Computed values

At the detailed balance with unit sticking on RPBE//rev-vdW-DF2 level, SiCl2 adsorbed on Si-terminated hexagonal MoSi2(10-11) (remark: the same calculation in rev-vdW-DF2 missed its lab check on binding energies; some starts fell apart, so it may be short-lived) shows a log10 of the desorption rate constant in s⁻¹ (200 °C) of 0.8, a log10 of the desorption rate constant in s⁻¹ (300 °C) of 3.6 and a log10 of the desorption rate constant in s⁻¹ (400 °C) of 5.5.

According to detailed balance with unit sticking on RPBE//rev-vdW-DF2, atomic zinc adsorbed on iridium (111) (remark: the same calculation in rev-vdW-DF2 missed its lab check on binding energies) has a log10 of the desorption rate constant in s⁻¹ (200 °C) of 0.9, a log10 of the desorption rate constant in s⁻¹ (300 °C) of 3.2 and a log10 of the desorption rate constant in s⁻¹ (400 °C) of 4.8.

According to detailed balance with unit sticking on r2SCAN+rVV10//rev-vdW-DF2, CH2CNH adsorbate on CoSi2(111), Si-terminated (remark: the same calculation in rev-vdW-DF2 missed its lab check on binding energies) has a log10 of the desorption rate constant in s⁻¹ (200 °C) of -8.0, a log10 of the desorption rate constant in s⁻¹ (300 °C) of -3.4 and a log10 of the desorption rate constant in s⁻¹ (400 °C) of -0.1.

According to detailed balance with unit sticking on rev-vdW-DF2, adsorbed CH3CHCHC(CH3)O on Al/Rh-terminated RhAl(110) (remark: this method missed its lab check on binding energies) has a log10 of the desorption rate constant in s⁻¹ (200 °C) of 1.2, a log10 of the desorption rate constant in s⁻¹ (300 °C) of 4.3 and a log10 of the desorption rate constant in s⁻¹ (400 °C) of 6.5.

According to detailed balance with unit sticking on rev-vdW-DF2, CH3C(CH2)CH3 on the (110) surface of tungsten (remark: this method missed its lab check on binding energies) has a log10 of the desorption rate constant in s⁻¹ (200 °C) of -0.6, a log10 of the desorption rate constant in s⁻¹ (300 °C) of 2.6 and a log10 of the desorption rate constant in s⁻¹ (400 °C) of 4.9.

At the detailed balance with unit sticking on RPBE//rev-vdW-DF2 level, Al(N(CH3)2)Br2 on the Al-terminated γ-TiAl(110) surface (remark: the same calculation in rev-vdW-DF2 missed its lab check on binding energies) shows a log10 of the desorption rate constant in s⁻¹ (200 °C) of 4.9, a log10 of the desorption rate constant in s⁻¹ (300 °C) of 7.2 and a log10 of the desorption rate constant in s⁻¹ (400 °C) of 8.8.

According to detailed balance with unit sticking on r2SCAN+rVV10//rev-vdW-DF2, SiBr2 adsorbed on Si-terminated ZrSi2(021) (axes c < a < b) (remark: the same calculation in rev-vdW-DF2 missed its lab check on binding energies; some starts fell apart, so it may be short-lived) has a log10 of the desorption rate constant in s⁻¹ (200 °C) of -11.6, a log10 of the desorption rate constant in s⁻¹ (300 °C) of -6.6 and a log10 of the desorption rate constant in s⁻¹ (400 °C) of -3.2.

At the detailed balance with unit sticking on optB88-vdW//rev-vdW-DF2 level, CH3CHCH2 on Si-terminated MnP-type RhSi(011), axes b < a < c (remark: the same calculation in rev-vdW-DF2 missed its lab check on binding energies) shows a log10 of the desorption rate constant in s⁻¹ (200 °C) of 7.6, a log10 of the desorption rate constant in s⁻¹ (300 °C) of 9.4 and a log10 of the desorption rate constant in s⁻¹ (400 °C) of 10.6.

At the detailed balance with unit sticking on r2SCAN+rVV10//rev-vdW-DF2 level, BH2N(CH3)2 adsorbed on Mo(110) (remark: the same calculation in rev-vdW-DF2 missed its lab check on binding energies) shows a log10 of the desorption rate constant in s⁻¹ (200 °C) of -11.3, a log10 of the desorption rate constant in s⁻¹ (300 °C) of -6.2 and a log10 of the desorption rate constant in s⁻¹ (400 °C) of -2.6.

At the detailed balance with unit sticking on r2SCAN+rVV10//rev-vdW-DF2 level, HCN on the (10-15) surface of ruthenium (remark: the same calculation in rev-vdW-DF2 missed its lab check on binding energies) shows a log10 of the desorption rate constant in s⁻¹ (200 °C) of -13.8, a log10 of the desorption rate constant in s⁻¹ (300 °C) of -8.4 and a log10 of the desorption rate constant in s⁻¹ (400 °C) of -4.7.

According to detailed balance with unit sticking on r2SCAN+rVV10//rev-vdW-DF2, Ti(N(CH3)2)3Cp adsorbed on Si/Ti-terminated C54-TiSi2(131) (axes a < b < c) (remark: the same calculation in rev-vdW-DF2 missed its lab check on binding energies; some starts fell apart, so it may be short-lived) has a log10 of the desorption rate constant in s⁻¹ (200 °C) of -2.1, a log10 of the desorption rate constant in s⁻¹ (300 °C) of 1.7 and a log10 of the desorption rate constant in s⁻¹ (400 °C) of 4.3.

At the detailed balance with unit sticking on optB88-vdW//rev-vdW-DF2 level, atomic iodine adsorbed on rhodium (111) (remark: the same calculation in rev-vdW-DF2 missed its lab check on binding energies) shows a log10 of the desorption rate constant in s⁻¹ (200 °C) of -20.6, a log10 of the desorption rate constant in s⁻¹ (300 °C) of -14.6 and a log10 of the desorption rate constant in s⁻¹ (400 °C) of -10.3.

At the detailed balance with unit sticking on r2SCAN+rVV10//rev-vdW-DF2 level, Co(tmeda)Cl2 adsorbed on Co/Si-terminated CoSi(100) (tmeda: tetramethylethylenediamine) (remark: the same calculation in rev-vdW-DF2 missed its lab check on binding energies; the energy of spin polarization is rev-vdW-DF2's; the slab's lower magnetic state isn't used) shows a log10 of the desorption rate constant in s⁻¹ (200 °C) of -12.0, a log10 of the desorption rate constant in s⁻¹ (300 °C) of -6.3 and a log10 of the desorption rate constant in s⁻¹ (400 °C) of -2.3.

According to detailed balance with unit sticking on r2SCAN+rVV10//rev-vdW-DF2, cyclo[CH(SiCl3)CHCHCHCH] adsorbed on Ni/Si-terminated NiSi(010) (axes b < a < c) (remark: the same calculation in rev-vdW-DF2 missed its lab check on binding energies) has a log10 of the desorption rate constant in s⁻¹ (200 °C) of -8.6, a log10 of the desorption rate constant in s⁻¹ (300 °C) of -3.7 and a log10 of the desorption rate constant in s⁻¹ (400 °C) of -0.3.

At the detailed balance with unit sticking on RPBE//rev-vdW-DF2 level, Al(C2H5)I2 adsorbate on Al3Ti(110), Al-terminated (remark: the same calculation in rev-vdW-DF2 missed its lab check on binding energies) shows a log10 of the desorption rate constant in s⁻¹ (200 °C) of 8.4, a log10 of the desorption rate constant in s⁻¹ (300 °C) of 10.0 and a log10 of the desorption rate constant in s⁻¹ (400 °C) of 11.1.

At the detailed balance with unit sticking on RPBE//rev-vdW-DF2 level, adsorbed AlH2(CH2CHCH2) on Al/Ni-terminated NiAl(110) (remark: the same calculation in rev-vdW-DF2 missed its lab check on binding energies) shows a log10 of the desorption rate constant in s⁻¹ (200 °C) of 4.7, a log10 of the desorption rate constant in s⁻¹ (300 °C) of 6.9 and a log10 of the desorption rate constant in s⁻¹ (400 °C) of 8.4.

At the detailed balance with unit sticking on rev-vdW-DF2 level, SiH3N(CH3)2/IrSi(011), Si-terminated, axes b < a < c (remark: this method missed its lab check on binding energies; a pose with a barely broken bond is lower; some starts fell apart, so it may be short-lived) shows a log10 of the desorption rate constant in s⁻¹ (200 °C) of 2.9, a log10 of the desorption rate constant in s⁻¹ (300 °C) of 5.5 and a log10 of the desorption rate constant in s⁻¹ (400 °C) of 7.2.

At the detailed balance with unit sticking on RPBE//rev-vdW-DF2 level, RuF3 adsorbed on Al-terminated RuAl(100) (remark: the same calculation in rev-vdW-DF2 missed its lab check on binding energies; some starts fell apart, so it may be short-lived) shows a log10 of the desorption rate constant in s⁻¹ (200 °C) of -39.6, a log10 of the desorption rate constant in s⁻¹ (300 °C) of -29.4 and a log10 of the desorption rate constant in s⁻¹ (400 °C) of -22.3.

According to detailed balance with unit sticking on rev-vdW-DF2, SiF(CH3)3 on the (111) surface of platinum (remark: this method missed its lab check on binding energies) has a log10 of the desorption rate constant in s⁻¹ (200 °C) of 10.6, a log10 of the desorption rate constant in s⁻¹ (300 °C) of 11.3 and a log10 of the desorption rate constant in s⁻¹ (400 °C) of 11.9.

According to detailed balance with unit sticking on rev-vdW-DF2, CH3CHCCCH2 adsorbed on Ru/Si-terminated CsCl-type RuSi(110) (remark: this method missed its lab check on binding energies) has a log10 of the desorption rate constant in s⁻¹ (200 °C) of -5.7, a log10 of the desorption rate constant in s⁻¹ (300 °C) of -1.2 and a log10 of the desorption rate constant in s⁻¹ (400 °C) of 1.8.

At the detailed balance with unit sticking on rev-vdW-DF2 level, Al(acac)(CH3)2 adsorbed on Al-terminated θ-CuAl2(001) (acac: acetylacetonate) (remark: this method missed its lab check on binding energies) shows a log10 of the desorption rate constant in s⁻¹ (200 °C) of 0.0, a log10 of the desorption rate constant in s⁻¹ (300 °C) of 3.6 and a log10 of the desorption rate constant in s⁻¹ (400 °C) of 6.0.

According to detailed balance with unit sticking on optB88-vdW//rev-vdW-DF2, WOI3 adsorbed on Si-terminated tetragonal WSi2(112) (remark: the same calculation in rev-vdW-DF2 missed its lab check on binding energies; the surface itself rearranges; some starts fell apart, so it may be short-lived) has a log10 of the desorption rate constant in s⁻¹ (200 °C) of -18.7, a log10 of the desorption rate constant in s⁻¹ (300 °C) of -12.1 and a log10 of the desorption rate constant in s⁻¹ (400 °C) of -7.4.

According to detailed balance with unit sticking on optB88-vdW//rev-vdW-DF2, Hacac* on Cu(111) (Hacac: acetylacetone (enol)) (remark: the same calculation in rev-vdW-DF2 missed its lab check on binding energies) has a log10 of the desorption rate constant in s⁻¹ (200 °C) of 9.2, a log10 of the desorption rate constant in s⁻¹ (300 °C) of 10.4 and a log10 of the desorption rate constant in s⁻¹ (400 °C) of 11.2.

According to detailed balance with unit sticking on RPBE//rev-vdW-DF2, PtF5/PtSi(011), Si-terminated, axes b < a < c (remark: the same calculation in rev-vdW-DF2 missed its lab check on binding energies; some starts fell apart, so it may be short-lived) has a log10 of the desorption rate constant in s⁻¹ (200 °C) of -38.0, a log10 of the desorption rate constant in s⁻¹ (300 °C) of -28.4 and a log10 of the desorption rate constant in s⁻¹ (400 °C) of -21.7.

At the detailed balance with unit sticking on r2SCAN+rVV10//rev-vdW-DF2 level, cyclo-CH2CH2CH2CH2CH2CH2 adsorbed on Ni(111) (remark: the same calculation in rev-vdW-DF2 missed its lab check on binding energies) shows a log10 of the desorption rate constant in s⁻¹ (200 °C) of 7.7, a log10 of the desorption rate constant in s⁻¹ (300 °C) of 9.0 and a log10 of the desorption rate constant in s⁻¹ (400 °C) of 9.8.

According to detailed balance with unit sticking on RPBE//rev-vdW-DF2, adsorbed AlBr on Al/Sc-terminated Al3Sc(111) (remark: the same calculation in rev-vdW-DF2 missed its lab check on binding energies) has a log10 of the desorption rate constant in s⁻¹ (200 °C) of -2.6, a log10 of the desorption rate constant in s⁻¹ (300 °C) of 0.6 and a log10 of the desorption rate constant in s⁻¹ (400 °C) of 2.8.

At the detailed balance with unit sticking on RPBE//rev-vdW-DF2 level, adsorbed O2 on N/Ti-terminated TiN(100) (remark: the same calculation in rev-vdW-DF2 missed its lab check on binding energies) shows a log10 of the desorption rate constant in s⁻¹ (200 °C) of -8.1, a log10 of the desorption rate constant in s⁻¹ (300 °C) of -3.7 and a log10 of the desorption rate constant in s⁻¹ (400 °C) of -0.7.

At the detailed balance with unit sticking on r2SCAN+rVV10//rev-vdW-DF2 level, adsorbed SiHF3 on Si/Ti-terminated Ti5Si3(0001) (remark: the same calculation in rev-vdW-DF2 missed its lab check on binding energies; run without spin, with rev-vdW-DF2's change with spin added; the program warned about an electronic state) shows a log10 of the desorption rate constant in s⁻¹ (200 °C) of -4.9, a log10 of the desorption rate constant in s⁻¹ (300 °C) of -1.1 and a log10 of the desorption rate constant in s⁻¹ (400 °C) of 1.6.

According to detailed balance with unit sticking on rev-vdW-DF2, Al(Me-amd)I2 on IrAl(110), mixed Al/Ir termination (Me-amd: N,N'-dimethylacetamidinate) (remark: this method missed its lab check on binding energies; an adsorbate has partly split; some starts fell apart, so it may be short-lived) has a log10 of the desorption rate constant in s⁻¹ (200 °C) of -5.5, a log10 of the desorption rate constant in s⁻¹ (300 °C) of -0.9 and a log10 of the desorption rate constant in s⁻¹ (400 °C) of 2.4.

According to detailed balance with unit sticking on r2SCAN+rVV10//rev-vdW-DF2, C2H6/β-Mo2N(001) (mixed Mo/N termination) (remark: the same calculation in rev-vdW-DF2 missed its lab check on binding energies) has a log10 of the desorption rate constant in s⁻¹ (200 °C) of 10.4, a log10 of the desorption rate constant in s⁻¹ (300 °C) of 11.1 and a log10 of the desorption rate constant in s⁻¹ (400 °C) of 11.5.

According to detailed balance with unit sticking on optB88-vdW//rev-vdW-DF2, (CH3)3CNH2 adsorbate on Al3Ta(110), Al-terminated (remark: the same calculation in rev-vdW-DF2 missed its lab check on binding energies) has a log10 of the desorption rate constant in s⁻¹ (200 °C) of 5.1, a log10 of the desorption rate constant in s⁻¹ (300 °C) of 7.1 and a log10 of the desorption rate constant in s⁻¹ (400 °C) of 8.6.

At the detailed balance with unit sticking on optB88-vdW//rev-vdW-DF2 level, N2 on the (0001) surface of cobalt (remark: the same calculation in rev-vdW-DF2 missed its lab check on binding energies) shows a log10 of the desorption rate constant in s⁻¹ (200 °C) of 9.7, a log10 of the desorption rate constant in s⁻¹ (300 °C) of 10.6 and a log10 of the desorption rate constant in s⁻¹ (400 °C) of 11.2.